Simulation summary

Q: What does rev-vdW-DF2//r²SCAN+rVV10 give for the reaction Zn* + TaCl5(g) → [1 Ta in Zn's place, with 3 Cl adsorbed]* + ZnCl2(g) at a top Zn atom (originally bonded to 3 O) on clean (10$\bar{1}$0)-oriented slab of wurtzite ZnO (periodic surface cell, 1.34 nm² in area) (remark: not checked against measurements)?
A: The reaction energy of the conversion is -3.71 eV.

Q: What does one-shot HSE06 on r²SCAN+rVV10 orbitals and geometries give for a free-standing (111) film of 5 cation layers cut from polar orthorhombic (Pca21) ZrO2 (polar axis c, with 3 NH3 taken up on each face per 46 Å² cell) (remark: not checked against measurements; includes the effect of the field from its faces' net charge)?
A: The excess energy per surface area (mean of both faces, relative to the crystal and free NH3 at 0 K) is 0.486 J/m², the energy relative to the bulk monoclinic (P21/c) phase and free NH3 at 0 K is 201.1 meV per cation and the energy change from the bare film (per NH3 taken up, negative if favorable) is -0.723 eV.

Task: estimate the r²SCAN result for an O atom (bonded to 1 Ga and 3 Zn; 2.76 Å from the defect) at interstitial H (charge -1; as a hydroxyl; nearest metals Zn at 2.5 Å, Ga at 2.6 Å, Zn at 2.6 Å, Zn at 2.6 Å and Zn at 2.6 Å) in amorphous Ga-Zn-O with Ga:Zn = 1:1 (remark: such values missed their lab check; a learned potential made the glass; it may ionize in a larger cell; metals trap two of the electrons, and in HSE06 such forms are almost never as stable as charge +1; includes a lasting rearrangement of the glass).
Answer: quadrupole coupling C_Q of ¹⁷O -2.36 MHz and field-gradient asymmetry η 0.61

Task: estimate the r²SCAN on HSE06 geometries result for Sb on Si's site next to a vacancy of Si in diamond cubic Si (Fd-3m) (charge 0, spin 1/2, about Cs symmetry, nucleus: Si with 3 Si at 2.36 to 2.50 Å, 3.67 Å from the atom with the most spin, mean of 2 alike) (remark: the ground state is unsure; the isotropic part lacks core polarization).
Answer: isotropic ²⁹Si hyperfine coupling a -18.0 MHz and axial ²⁹Si hyperfine coupling b (A∥ = a + 2b) -1.13 MHz

Task: estimate the r²SCAN result for missing O atom with F added, near the boundary of amorphous HfO$_2$ on amorphous In$_3$GaZn$_2$O$_8$ (0.5 Å into the a-In$_3$GaZn$_2$O$_8$ from interface 2) (remark: one site in one model; shallow levels aren't counted).
Answer: stable charge across the gap of amorphous In3GaZn2O8 1 e

Q: What does LAK on r²SCAN geometries give for an O atom (bonded to 1 In, 1 Ga and 2 Zn at 1.86 to 2.34 Å) in a-InGaZnO$_4$ at a low density of 5.24 g/cm³ (pristine structure from quench run 5) (remark: such values missed their lab check; a learned potential made the glass)?
A: The quadrupole coupling C_Q of ¹⁷O is 3.77 MHz.

Q: What does HSE06-D3(BJ)//r²SCAN+rVV10 give for an inhibitor layer of trimethoxy(propyl)silane (bound by Si(nPr)(OMe)3 + H* → SiC5H13O2* + CH4O) on amorphous WO$_3$ with an OH density of 4.1 nm⁻², as a model of native W oxide (1.46 nm² of surface per supercell) (remark: r2SCAN+rVV10 missed its lab check on layers' densities and losses; one patch of a glass that a learned potential made)?
A: The saturation coverage (until sites run out or further molecules gain over 1.0 eV less than the first) is 2.0 molecules per nm².

Task: estimate the transition-state theory on ωB97M-V//r²SCAN+rVV10 result for tetrakis(dimethylamido)hafnium adsorbed on a full inhibitor layer of dichlorodimethylsilane (bound by SiMe2Cl2 + H* → SiC2H6Cl* + HCl; 2.8 per nm²) on a-SiO$_2$ with an OH site density of 4.1 sites/nm² (1.45 nm² of surface per supercell) (remark: not checked against measurements; one patch of a glass that a learned potential made; the slab has a lower form; with estimated vibrations).
Answer: log10 of the rate constant of molecular desorption in s⁻¹ (150 °C) 11.4 and log10 of the rate constant of molecular desorption in s⁻¹ (250 °C) 12.9

Task: estimate the PBE0-D3(BJ)//ωB97X-D3(BJ) result for the gas-phase reaction e + In(OAc)$_3$ → In(OAc)$_2$ + OAc⁺ + 2e with rearrangement of the cation (remark: not checked against measurements).
Answer: thermochemical threshold energy at 0 K 11.77 eV

Q: What does r²SCAN+rVV10 give for a phosphorus-for-nitrogen substitution in h-BN (No. 194)?
A: The distance from the P atom to its nearest neighbour, B (charge +1) is 1.82 Å, the displacement of the P atom from the lattice site (charge +1) is 1.01 Å, the distance from the P atom to its nearest neighbour, B (charge 0) is 1.81 Å, the displacement of the P atom from the lattice site (charge 0) is 0.94 Å, the distance from the P atom to its nearest neighbour, B (charge -1) is 1.82 Å and the displacement of the P atom from the lattice site (charge -1) is 1.14 Å.

Task: estimate the HSE06-D3(BJ)//r²SCAN+rVV10 result for the reaction GeH4(g) → GeH3* + H* (dissociative adsorption; GeH3 goes to the Al rest atom and H to the Al adatom) at an adatom and the nearest rest atom (bare Al and bare Al) on clean AlN(0001)-(2×2) surface with Al adatoms (slab model with a 1.00 nm² lateral cell) (remark: r2SCAN+rVV10 missed its lab check on barriers; one fragment hasn't reached its own site; other bonds change too; the product isn't quite the equation's).
Answer: reverse barrier 1.40 eV

Task: estimate the LAK + Boltzmann transport result for Si-terminated C49 TiSi2(010) with a flat, clean surface (cut with its top layer 1.99 Å above the next (Ti) layer, primitive surface cell) (remark: the same calculation in r2SCAN missed its lab check on pure metals).
Answer: diffuseness 1 - p of electron scattering (share of drift momentum lost, 0 if specular) 0.066, added resistivity times thickness per surface of a thick film (averaged over current directions) 1.52 μΩ cm nm, added resistivity times thickness per surface of a thick film (current along [100]) 2.54 μΩ cm nm, added resistivity times thickness per surface of a thick film (current along [001]) 0.50 μΩ cm nm, diffuseness 1 - p of electron scattering (share of drift momentum lost, 0 if specular) (before relaxation) 0.048 and added resistivity times thickness per surface of a thick film (if it were fully diffuse) 22.89 μΩ cm nm